Calculated properties

Li2MgGeS4 (I-4); hybrid DFT (HSE06); theoretical E_g: 4.08 eV